Relaxed structures from a DFT study of these cases:
- a regular C-C bond with added N near the interface of SiO2 on the polar faces of 4H-SiC (model 4)
- a regular C-C bond near the interface of SiO2 on the polar faces of 4H-SiC (model 4)

They can include metastable forms and reference structures, such as a clean host or a free molecule. Learned potentials proposed many of the starting structures, and made any amorphous part.

A periodic cell (C92H8NO62Si118, charge +1), relaxed in HSE06:
281
Lattice="11.0972 0 0 -0.4268 11.089 0 -0.2095 -0.4619 25.8273" pbc="T T T"
C 10.22 9.211 0.565
C 1.648 0.393 0.731
C 9.742 1.124 0.733
C 6.713 1.918 0.7
C 0.765 3.33 0.728
C 8.887 4.125 0.658
C 7.179 9.961 0.677
C 3.773 2.574 0.849
C 5.925 4.713 0.819
C 2.949 5.534 0.796
C -0.036 6.282 0.78
C 8.051 7.03 0.805
C 5.073 7.737 0.843
C 2.189 8.565 0.777
C 4.184 10.666 0.762
Si 6.321 0.151 1.263
Si 8.453 2.374 1.305
Si 1.687 6.792 1.321
Si 9.775 7.521 1.321
Si 0.809 9.746 1.324
Si 8.923 10.457 1.26
Si 3.353 0.841 1.392
Si 0.354 1.609 1.358
Si 2.482 3.817 1.37
Si 10.598 4.57 1.353
Si 7.63 5.304 1.387
Si 4.65 6.004 1.375
Si 6.776 8.24 1.39
Si 5.449 3.056 1.531
Si 3.846 8.972 1.531
C 6.357 0.129 3.204
C 0.37 1.6 3.248
C 8.476 2.35 3.221
C 10.61 4.558 3.249
C 1.671 6.792 3.235
C 9.772 7.526 3.229
C 0.802 9.728 3.228
C 8.918 10.461 3.187
C 3.362 0.848 3.282
C 2.497 3.813 3.271
C 7.631 5.294 3.276
C 4.664 6.017 3.277
C 6.784 8.258 3.274
C 5.483 3.06 3.366
C 3.817 8.989 3.365
Si 9.756 1.104 3.842
Si -0.045 6.292 3.85
Si 7.21 9.987 3.848
Si 1.649 0.365 3.874
Si 6.787 1.832 3.891
Si 3.766 2.574 3.92
Si 0.79 3.324 3.877
Si 8.911 4.061 3.877
Si 5.932 4.798 3.918
Si 2.941 5.542 3.871
Si 8.069 7.026 3.874
Si 5.094 7.744 3.917
Si 2.083 8.502 3.889
Si 10.191 9.242 3.852
Si 4.238 10.73 3.901
C 9.76 1.104 5.746
C -0.049 6.284 5.745
C 10.192 9.246 5.747
C 7.208 9.987 5.75
C 1.656 0.37 5.768
C 6.786 1.836 5.785
C 3.784 2.578 5.799
C 0.797 3.319 5.768
C 8.914 4.055 5.767
C 5.933 4.798 5.796
C 2.94 5.542 5.764
C 8.064 7.021 5.763
C 5.084 7.756 5.792
C 2.08 8.505 5.772
C 4.233 10.728 5.788
Si 8.065 0.609 6.401
Si 5.077 1.355 6.424
Si 2.08 2.097 6.408
Si 10.19 2.823 6.394
Si 7.215 3.562 6.407
Si 4.219 4.304 6.399
Si 1.227 5.048 6.372
Si 9.342 5.784 6.378
Si 6.358 6.524 6.403
Si 3.367 7.269 6.386
Si 0.371 8.01 6.379
Si 8.484 8.752 6.375
Si 5.509 9.49 6.403
Si 2.517 10.232 6.393
Si 10.617 10.97 6.381
C -0.044 -0.112 8.279
C 8.066 0.61 8.301
C 5.08 1.35 8.333
C 2.091 2.109 8.312
C 10.193 2.822 8.304
C 7.217 3.561 8.306
C 4.224 4.299 8.291
C 1.228 5.047 8.262
C 9.335 5.781 8.271
C 6.346 6.524 8.286
C 3.366 7.269 8.275
C 0.37 8.011 8.275
C 8.481 8.752 8.27
C 5.507 9.49 8.308
C 2.52 10.234 8.288
Si 1.668 0.381 8.9
Si 9.765 1.095 8.93
Si 6.795 1.839 8.937
Si 3.806 2.584 8.942
Si 0.797 3.337 8.909
Si 8.923 4.062 8.922
Si 5.932 4.794 8.898
Si 2.939 5.536 8.859
Si -0.054 6.274 8.87
Si 8.051 7.02 8.873
Si 5.071 7.762 8.903
Si 2.087 8.504 8.878
Si 10.186 9.255 8.877
Si 7.217 9.98 8.926
Si 4.221 10.708 8.942
C 2.939 5.534 10.733
C -0.053 6.274 10.747
C 8.045 7.022 10.74
C 1.68 0.394 10.781
C 9.765 1.09 10.838
C 6.803 1.832 10.834
C 0.793 3.347 10.825
C 8.925 4.066 10.829
C 5.929 4.792 10.781
C 5.067 7.758 10.8
C 2.085 8.501 10.758
C 10.188 9.261 10.754
C 7.217 9.981 10.831
C 3.824 2.59 10.889
C 4.219 10.697 10.859
Si 1.656 6.768 11.327
Si 9.761 7.523 11.306
Si 0.805 9.75 11.342
Si 0.377 1.601 11.412
Si 2.514 3.836 11.352
Si 7.629 5.308 11.399
Si 4.639 6.02 11.362
Si 6.785 8.253 11.411
Si 6.363 0.113 11.473
Si 3.378 0.852 11.48
Si 8.51 2.341 11.48
Si 5.568 3.081 11.471
Si 10.612 4.598 11.482
Si 3.768 8.952 11.464
Si 8.921 10.444 11.501
C 9.747 7.519 13.12
N 5.837 3.147 13.213
C 4.612 5.955 13.232
C 1.665 6.734 13.169
C 0.795 9.753 13.179
C 0.372 1.601 13.273
C 2.345 3.871 13.311
C 7.603 5.34 13.278
C 6.783 8.247 13.302
C 6.347 0.139 13.377
C 3.349 0.702 13.423
C 8.545 2.346 13.4
C 3.746 8.866 13.432
C 10.573 4.65 13.48
C 8.923 10.402 13.525
Si 5.916 4.772 13.837
Si 8.12 7.039 13.815
Si 1.589 0.31 13.893
C 3.107 2.946 13.892
Si 2.913 5.609 13.872
Si -0.025 6.496 13.922
Si 5.117 7.645 13.899
Si 1.875 8.428 13.922
Si 10.325 9.083 13.926
Si 9.794 1.082 13.991
Si 6.829 1.888 13.958
Si 0.653 3.314 13.99
Si 8.84 4.136 13.996
Si 4.237 10.579 13.967
Si 7.144 9.938 14.052
C 3.606 1.876 14.361
C 0.363 8.009 15.143
H 4.094 1.772 15.322
O 8.463 6.984 15.424
O 1.421 0.403 15.531
O 5.666 4.83 15.454
O 2.805 5.46 15.482
O 5.393 7.43 15.505
O 10.013 1.168 15.629
O 6.887 1.976 15.588
O 0.764 3.021 15.609
O 8.609 4.35 15.619
O 4.26 10.535 15.602
O 6.783 9.832 15.677
Si 0.41 1.516 16.186
H 0.354 8.057 16.224
Si 8.476 5.74 16.471
Si 5.62 6.129 16.46
Si 5.474 10.161 16.618
Si 2.891 5.484 17.107
Si 6.713 1.856 17.198
O 7.047 5.969 17.248
O 9.797 5.731 17.381
O 4.322 6.215 17.426
O 6.244 0.358 17.508
O 5.491 2.847 17.54
O 1.445 6.092 17.516
O 0.545 1.457 17.763
O 4.901 9.169 17.776
O 3.18 4.085 17.857
O 7.993 2.025 18.185
Si -0.021 6.205 18.232
Si 4.452 3.416 18.635
O -0.347 7.761 18.55
O 10.497 10.374 19.124
Si 0.227 0.865 19.232
Si 4.58 9.598 19.326
O 3.939 -0.28 19.464
O 3.735 2.265 19.455
O 0.045 5.238 19.543
O 5.38 4.299 19.645
Si -0.023 8.945 19.607
O 1.577 8.995 19.746
O 10.092 1.76 19.796
Si 8.475 1.965 19.756
O 5.957 9.973 20.017
O 1.583 0.929 20.113
Si 3.203 0.958 20.191
O 2.237 6.457 20.226
O 4.015 8.343 20.18
O 7.903 3.377 20.349
Si 2.515 8.009 20.619
O 7.919 0.765 20.705
Si 6.431 3.896 20.831
Si 1.07 5.45 20.761
O 8.264 9.303 20.958
O 10.565 8.478 21.068
Si 7.057 10.348 21.096
O 1.785 4.15 21.408
O 5.799 2.611 21.573
O 8.563 6.765 21.727
O 3.652 1.094 21.75
O 6.545 5.152 21.838
Si 9.153 8.268 21.804
O 0.377 6.178 22.027
O 2.134 8.201 22.194
Si 4.577 2.178 22.511
O 6.54 10.074 22.611
Si 7.477 6.11 22.74
O 3.79 3.528 22.924
Si 2.435 4.366 22.898
Si 1.376 7.017 23.02
O 2.592 5.945 23.295
O 6.625 7.381 23.371
O 9.204 8.565 23.408
Si 6.239 8.945 23.742
O 5.208 1.573 23.883
O 8.213 5.175 23.884
O 4.636 9.037 23.972
O 0.965 1.422 24.134
O 7.66 2.552 24.071
O 10.126 3.283 24.111
O 1.495 3.901 24.097
O -0.006 10.053 24.094
O 2.971 -0.337 24.17
O 0.338 7.463 24.178
Si 10.385 8.676 24.522
Si 8.65 3.744 24.587
Si 1.472 0.006 24.702
Si 0.47 2.847 24.707
Si 6.273 2.287 24.874
Si 3.464 9.629 24.9
O 7.033 9.448 25.065
O 5.747 3.84 25.247
O 2.452 8.338 25.234
H 9.544 0.677 25.461
H 2.771 5.079 25.534
H -0.245 5.807 25.513
H 7.804 6.56 25.542
H 3.632 2.122 25.584
H 4.801 7.285 25.579

A periodic cell (C92H8NO62Si118, charge +1), relaxed in HSE06:
281
Lattice="11.0972 0 0 -0.4268 11.089 0 -0.2095 -0.4619 25.8273" pbc="T T T"
C 10.219 9.211 0.569
C 1.649 0.391 0.733
C 9.742 1.122 0.734
C 6.713 1.916 0.701
C 0.765 3.328 0.73
C 8.888 4.122 0.66
C 7.178 9.96 0.677
C 5.926 4.711 0.822
C 2.95 5.531 0.799
C -0.036 6.279 0.781
C 8.052 7.027 0.807
C 5.074 7.733 0.844
C 2.189 8.562 0.778
C 4.183 10.663 0.763
C 3.773 2.571 0.851
Si 6.321 0.148 1.265
Si 8.454 2.372 1.306
Si 1.687 6.789 1.323
Si 9.776 7.518 1.323
Si 0.809 9.744 1.325
Si 8.922 10.455 1.262
Si 3.353 0.838 1.394
Si 0.355 1.606 1.36
Si 2.483 3.814 1.373
Si 10.598 4.568 1.355
Si 7.631 5.301 1.39
Si 4.651 6.001 1.377
Si 6.776 8.237 1.39
Si 5.45 3.053 1.533
Si 3.847 8.969 1.532
C 6.358 0.125 3.204
C 0.371 1.596 3.25
C 8.477 2.346 3.223
C 1.672 6.787 3.237
C 9.774 7.521 3.23
C 0.804 9.723 3.23
C 8.919 10.458 3.189
C 3.363 0.844 3.284
C 2.498 3.809 3.273
C 10.611 4.553 3.251
C 7.632 5.289 3.279
C 4.664 6.012 3.279
C 6.784 8.254 3.275
C 5.484 3.056 3.368
C 3.818 8.984 3.366
Si 9.757 1.1 3.843
Si 7.211 9.983 3.848
Si 1.65 0.361 3.875
Si 6.788 1.828 3.892
Si 3.767 2.57 3.922
Si 0.792 3.32 3.879
Si 8.912 4.057 3.879
Si 5.932 4.793 3.921
Si 2.941 5.537 3.874
Si -0.044 6.287 3.853
Si 8.07 7.021 3.875
Si 5.095 7.738 3.918
Si 2.084 8.496 3.891
Si 10.192 9.237 3.852
Si 4.239 10.725 3.901
C 9.762 1.099 5.747
C -0.047 6.278 5.748
C 10.193 9.24 5.747
C 7.211 9.981 5.749
C 1.657 0.365 5.769
C 6.789 1.831 5.785
C 3.786 2.573 5.801
C 0.799 3.314 5.77
C 8.916 4.049 5.769
C 5.934 4.792 5.798
C 2.941 5.535 5.766
C 8.065 7.015 5.765
C 5.084 7.748 5.793
C 2.082 8.497 5.774
C 4.235 10.723 5.788
Si 8.067 0.604 6.401
Si 5.079 1.35 6.423
Si 2.081 2.092 6.41
Si 10.193 2.819 6.399
Si 7.217 3.557 6.41
Si 4.22 4.299 6.403
Si 1.229 5.042 6.379
Si 9.344 5.778 6.38
Si 6.359 6.518 6.405
Si 3.368 7.259 6.392
Si 0.372 8.004 6.38
Si 8.486 8.746 6.375
Si 5.512 9.481 6.399
Si 2.519 10.224 6.389
Si 10.618 10.964 6.379
C -0.046 -0.119 8.277
C 8.068 0.604 8.301
C 5.083 1.345 8.331
C 2.093 2.102 8.313
C 10.198 2.817 8.309
C 7.219 3.556 8.308
C 4.226 4.292 8.296
C 1.23 5.039 8.268
C 9.338 5.775 8.274
C 6.347 6.515 8.289
C 3.367 7.254 8.283
C 0.372 8.004 8.276
C 8.483 8.744 8.269
C 5.513 9.477 8.301
C 2.523 10.224 8.284
Si 1.667 0.372 8.885
Si 9.767 1.091 8.931
Si 6.798 1.835 8.935
Si 3.807 2.582 8.944
Si 0.803 3.332 8.926
Si 8.927 4.056 8.926
Si 5.933 4.788 8.905
Si 2.938 5.52 8.884
Si -0.052 6.266 8.874
Si 8.052 7.013 8.874
Si 5.072 7.751 8.906
Si 2.089 8.494 8.878
Si 10.186 9.246 8.876
Si 7.221 9.973 8.923
Si 4.23 10.696 8.919
C -0.05 6.267 10.749
C 8.045 7.016 10.741
C 1.676 0.379 10.772
C 9.769 1.083 10.839
C 6.809 1.83 10.833
C 0.804 3.339 10.835
C 8.929 4.062 10.833
C 5.928 4.785 10.788
C 2.938 5.504 10.76
C 5.068 7.748 10.802
C 2.087 8.492 10.758
C 10.186 9.253 10.752
C 7.22 9.974 10.829
C 4.237 10.675 10.834
C 3.83 2.571 10.891
Si 1.662 6.754 11.332
Si 9.762 7.513 11.306
Si 0.801 9.733 11.338
Si 3.391 0.821 11.369
Si 0.378 1.602 11.413
Si 7.631 5.302 11.403
Si 4.633 6.011 11.377
Si 6.785 8.247 11.413
Si 6.372 0.112 11.459
Si 8.516 2.339 11.481
Si 5.57 3.074 11.476
Si 2.517 3.801 11.464
Si 10.622 4.588 11.486
Si 3.77 8.94 11.46
Si 8.922 10.439 11.5
C 9.741 7.513 13.118
N 5.837 3.152 13.219
C 4.611 5.973 13.245
C 1.662 6.755 13.169
C 0.774 9.742 13.176
C 3.301 0.659 13.342
C 0.374 1.606 13.273
C 7.607 5.338 13.283
C 6.782 8.253 13.305
C 6.344 0.153 13.366
C 8.549 2.35 13.402
C 2.412 3.881 13.396
C 3.742 8.888 13.434
C 10.593 4.644 13.48
C 8.919 10.407 13.526
Si 5.914 4.786 13.843
Si 8.118 7.038 13.815
Si 1.527 0.29 13.891
C 3.424 1.865 13.9
Si 2.893 5.606 13.881
Si -0.022 6.494 13.916
Si 5.117 7.651 13.907
Si 1.864 8.432 13.927
Si 10.309 9.072 13.929
Si 9.795 1.09 13.992
Si 6.833 1.904 13.96
Si 0.718 3.33 13.99
Si 8.858 4.141 13.999
Si 4.267 10.582 13.967
Si 7.142 9.943 14.051
C 3.273 3.046 14.337
C 0.353 8.012 15.147
H 3.658 3.41 15.28
O 8.463 6.993 15.424
O 1.439 0.419 15.523
O 5.677 4.852 15.466
O 2.82 5.58 15.51
O 5.401 7.451 15.515
O 10.02 1.156 15.629
O 6.882 1.986 15.588
O 0.751 3.028 15.619
O 8.622 4.359 15.622
O 4.241 10.588 15.593
O 6.756 9.857 15.672
Si 0.412 1.526 16.186
H 0.341 8.054 16.227
Si 8.49 5.75 16.472
Si 5.635 6.153 16.474
Si 5.451 10.194 16.617
Si 2.907 5.554 17.129
Si 6.702 1.878 17.199
O 7.065 5.984 17.256
O 9.816 5.747 17.375
O 6.226 0.383 17.513
O 5.49 2.879 17.543
O 4.353 6.251 17.463
O 1.46 6.149 17.553
O 0.55 1.451 17.762
O 3.188 4.127 17.84
O 4.87 9.201 17.768
O 7.986 2.036 18.183
Si -0.018 6.229 18.245
Si 4.446 3.444 18.633
O -0.371 7.777 18.574
O 10.486 10.389 19.141
Si 0.221 0.879 19.235
Si 4.566 9.625 19.325
O 3.713 2.294 19.444
O 3.928 -0.253 19.466
O 0.05 5.252 19.548
Si -0.033 8.961 19.625
O 5.372 4.317 19.653
O 10.087 1.781 19.788
Si 8.469 1.975 19.754
O 1.568 9.005 19.755
O 5.949 9.994 20.008
O 1.573 0.95 20.12
Si 3.192 0.987 20.19
O 2.244 6.47 20.24
O 4.008 8.369 20.183
O 7.895 3.386 20.348
Si 2.512 8.025 20.627
O 7.924 0.769 20.704
Si 6.425 3.907 20.834
Si 1.075 5.463 20.767
O 8.249 9.297 20.955
O 10.562 8.502 21.091
Si 7.051 10.354 21.092
O 1.789 4.162 21.414
O 5.795 2.621 21.574
O 3.642 1.12 21.749
O 8.569 6.769 21.737
O 6.545 5.16 21.842
Si 9.146 8.277 21.813
O 0.378 6.191 22.03
O 2.133 8.214 22.203
Si 4.573 2.192 22.515
O 6.533 10.077 22.607
Si 7.479 6.114 22.746
O 3.793 3.544 22.936
Si 2.435 4.378 22.905
Si 1.374 7.029 23.027
O 2.589 5.956 23.305
O 6.627 7.384 23.375
O 9.193 8.577 23.416
Si 6.239 8.949 23.741
O 5.205 1.578 23.882
O 8.213 5.174 23.888
O 4.635 9.036 23.973
O 0.973 1.426 24.136
O 7.659 2.551 24.072
O 10.126 3.28 24.113
O 1.491 3.907 24.1
O -0.012 10.059 24.098
O 2.97 -0.339 24.171
O 0.33 7.47 24.181
Si 10.378 8.683 24.526
Si 8.65 3.742 24.589
Si 1.472 0.006 24.704
Si 0.471 2.848 24.709
Si 6.273 2.286 24.875
Si 3.463 9.627 24.901
O 7.03 9.455 25.065
O 5.75 3.839 25.25
O 2.451 8.335 25.235
H 9.544 0.674 25.463
H 2.772 5.076 25.536
H -0.244 5.805 25.514
H 7.805 6.555 25.544
H 3.633 2.119 25.586
H 4.801 7.281 25.58

A periodic cell (C92H8NO62Si118, net moment 1 μB), relaxed in HSE06:
281
Lattice="11.0972 0 0 -0.4268 11.089 0 -0.2095 -0.4619 25.8273" pbc="T T T"
C 10.216 9.21 0.564
C 1.646 0.39 0.729
C 9.739 1.121 0.731
C 6.709 1.915 0.696
C 0.762 3.327 0.725
C 8.884 4.121 0.656
C 7.176 9.957 0.679
C 3.77 2.571 0.846
C 5.923 4.71 0.817
C 2.947 5.53 0.794
C -0.039 6.278 0.777
C 8.048 7.027 0.803
C 5.071 7.733 0.841
C 2.187 8.561 0.774
C 4.181 10.662 0.76
Si 6.318 0.147 1.265
Si 8.45 2.37 1.306
Si 1.684 6.788 1.322
Si 9.772 7.518 1.322
Si 0.806 9.743 1.324
Si 8.92 10.454 1.263
Si 3.35 0.838 1.393
Si 0.351 1.605 1.359
Si 2.48 3.814 1.371
Si 10.595 4.567 1.353
Si 7.627 5.301 1.387
Si 4.647 6.001 1.376
Si 6.773 8.236 1.393
Si 5.447 3.053 1.531
Si 3.844 8.968 1.531
C 6.355 0.125 3.201
C 0.368 1.596 3.245
C 8.473 2.346 3.219
C 10.607 4.554 3.246
C 1.669 6.788 3.232
C 9.77 7.522 3.226
C 0.8 9.724 3.226
C 8.915 10.458 3.186
C 3.359 0.844 3.279
C 2.494 3.809 3.268
C 7.628 5.29 3.274
C 4.661 6.013 3.275
C 6.781 8.254 3.273
C 5.481 3.056 3.363
C 3.815 8.985 3.363
Si 9.753 1.1 3.844
Si 1.647 0.361 3.877
Si 6.784 1.829 3.893
Si 3.763 2.57 3.923
Si 0.788 3.32 3.879
Si 8.908 4.057 3.878
Si 5.929 4.794 3.921
Si 2.938 5.538 3.874
Si -0.048 6.288 3.852
Si 8.067 7.022 3.876
Si 5.091 7.739 3.92
Si 2.08 8.497 3.892
Si 10.188 9.237 3.854
Si 7.207 9.983 3.851
Si 4.235 10.726 3.904
C 9.757 1.099 5.743
C -0.052 6.28 5.742
C 10.189 9.242 5.744
C 7.205 9.982 5.747
C 1.654 0.366 5.765
C 6.784 1.832 5.782
C 3.782 2.573 5.796
C 0.794 3.315 5.764
C 8.911 4.051 5.763
C 5.93 4.794 5.793
C 2.937 5.537 5.76
C 8.061 7.017 5.76
C 5.081 7.751 5.79
C 2.078 8.501 5.769
C 4.23 10.724 5.785
Si 8.062 0.605 6.404
Si 5.074 1.351 6.429
Si 2.078 2.093 6.413
Si 10.187 2.819 6.397
Si 7.212 3.558 6.411
Si 4.215 4.3 6.405
Si 1.224 5.043 6.377
Si 9.339 5.779 6.381
Si 6.355 6.52 6.406
Si 3.364 7.262 6.391
Si 0.368 8.006 6.382
Si 8.482 8.748 6.378
Si 5.506 9.485 6.407
Si 2.515 10.228 6.396
Si 10.615 10.966 6.384
C -0.047 -0.116 8.275
C 8.064 0.605 8.298
C 5.077 1.346 8.33
C 2.089 2.104 8.307
C 10.189 2.817 8.298
C 7.214 3.556 8.304
C 4.221 4.293 8.289
C 1.225 5.042 8.258
C 9.332 5.776 8.268
C 6.343 6.519 8.283
C 3.363 7.261 8.274
C 0.368 8.007 8.27
C 8.479 8.747 8.267
C 5.504 9.484 8.305
C 2.518 10.229 8.283
Si 1.668 0.379 8.903
Si 9.764 1.092 8.934
Si 6.791 1.833 8.941
Si 0.794 3.332 8.918
Si 8.92 4.056 8.926
Si 5.927 4.79 8.905
Si 2.935 5.526 8.876
Si -0.056 6.269 8.873
Si 8.048 7.015 8.876
Si 5.067 7.755 8.909
Si 2.085 8.499 8.88
Si 10.184 9.251 8.88
Si 7.214 9.975 8.93
Si 4.219 10.704 8.948
Si 3.801 2.58 8.957
C 2.932 5.517 10.738
C -0.056 6.27 10.741
C 8.043 7.018 10.738
C 1.68 0.392 10.774
C 9.764 1.086 10.835
C 6.801 1.826 10.83
C 0.789 3.34 10.81
C 8.922 4.062 10.826
C 5.925 4.788 10.78
C 5.064 7.749 10.797
C 2.083 8.498 10.75
C 10.187 9.258 10.751
C 7.215 9.976 10.829
C 3.822 2.583 10.884
C 4.217 10.69 10.854
Si 1.658 6.761 11.326
Si 9.761 7.518 11.305
Si 0.807 9.75 11.343
Si 0.38 1.602 11.412
Si 2.504 3.812 11.424
Si 7.625 5.302 11.403
Si 4.628 6.011 11.373
Si 6.781 8.248 11.414
Si 6.358 0.109 11.475
Si 3.378 0.853 11.495
Si 8.509 2.338 11.481
Si 5.561 3.075 11.472
Si 10.617 4.589 11.481
Si 3.765 8.946 11.464
Si 8.921 10.441 11.503
C 9.745 7.521 13.115
N 5.864 3.15 13.197
C 4.607 5.956 13.238
C 1.661 6.757 13.156
C 0.793 9.763 13.177
C 0.382 1.607 13.269
C 2.389 3.887 13.322
C 7.604 5.338 13.28
C 6.781 8.247 13.303
C 6.344 0.135 13.378
C 3.359 0.704 13.41
C 8.55 2.343 13.398
C 3.748 8.856 13.418
C 10.589 4.644 13.47
C 8.925 10.405 13.52
Si 5.905 4.769 13.838
Si 8.121 7.038 13.808
Si 1.612 0.327 13.885
Si 2.883 5.585 13.865
Si -0.018 6.496 13.905
Si 5.111 7.637 13.896
Si 1.873 8.433 13.909
Si 10.329 9.086 13.92
Si 9.808 1.088 13.984
Si 6.827 1.887 13.953
Si 0.723 3.326 13.97
Si 8.856 4.136 13.989
Si 7.145 9.941 14.048
Si 4.216 10.572 13.953
C 3.226 3.077 14.14
C 3.631 1.863 14.341
C 0.363 8.011 15.136
H 4.161 1.644 15.264
O 8.464 6.992 15.42
O 1.421 0.404 15.524
O 5.692 4.841 15.461
O 2.795 5.576 15.493
O 5.399 7.442 15.509
O 10.016 1.164 15.624
O 6.902 1.982 15.586
O 0.747 3.035 15.603
O 8.628 4.357 15.617
O 4.252 10.47 15.591
O 6.798 9.841 15.681
Si 0.417 1.528 16.164
H 0.356 8.058 16.216
Si 8.486 5.747 16.461
Si 5.635 6.139 16.458
Si 5.472 10.149 16.604
Si 2.904 5.517 17.099
Si 6.705 1.853 17.186
O 7.063 5.981 17.253
O 9.807 5.746 17.378
O 4.349 6.218 17.445
O 6.205 0.364 17.489
O 5.513 2.869 17.553
O 1.463 6.122 17.553
O 0.545 1.463 17.749
O 4.921 9.166 17.788
O 3.18 4.108 17.85
O 7.985 1.993 18.186
Si -0.015 6.221 18.229
Si 4.45 3.437 18.619
O -0.356 7.773 18.566
O 10.495 10.388 19.133
Si 0.228 0.881 19.214
Si 4.578 9.618 19.32
O 3.926 -0.269 19.446
O 3.737 2.284 19.448
O 0.044 5.257 19.547
Si -0.027 8.959 19.612
Si 8.475 1.963 19.749
O 5.368 4.314 19.651
O 10.095 1.776 19.788
O 1.573 9.004 19.76
O 5.938 10.022 20.033
O 1.581 0.948 20.104
Si 3.2 0.975 20.172
O 2.249 6.469 20.246
O 4.017 8.37 20.193
O 7.896 3.377 20.336
Si 2.519 8.024 20.627
O 7.946 0.769 20.727
Si 6.426 3.9 20.82
Si 1.073 5.464 20.759
O 8.238 9.285 20.953
O 10.56 8.502 21.079
Si 7.056 10.358 21.103
O 1.78 4.16 21.409
O 5.8 2.618 21.574
O 3.65 1.103 21.737
O 8.574 6.762 21.734
O 6.551 5.152 21.835
Si 9.148 8.272 21.804
O 0.378 6.19 22.027
O 2.136 8.212 22.205
Si 4.572 2.182 22.503
O 6.545 10.079 22.621
Si 7.48 6.108 22.738
O 3.784 3.531 22.924
Si 2.43 4.371 22.896
Si 1.376 7.025 23.023
O 2.588 5.949 23.301
O 6.627 7.38 23.367
O 9.196 8.573 23.409
Si 6.241 8.944 23.742
O 5.202 1.575 23.876
O 8.213 5.17 23.885
O 4.637 9.034 23.971
O 0.971 1.423 24.132
O 7.655 2.549 24.069
O 10.122 3.274 24.11
O 1.486 3.904 24.093
O -0.012 10.057 24.093
O 2.969 -0.342 24.168
O 0.332 7.468 24.178
Si 10.379 8.679 24.523
Si 8.647 3.739 24.588
Si 1.471 0.004 24.702
Si 0.468 2.845 24.706
Si 6.267 2.284 24.87
Si 3.463 9.625 24.898
O 7.032 9.442 25.067
O 5.744 3.838 25.244
O 2.451 8.334 25.231
H 9.541 0.672 25.46
H 2.769 5.075 25.532
H -0.247 5.804 25.51
H 7.8 6.557 25.541
H 3.629 2.118 25.581
H 4.8 7.281 25.577
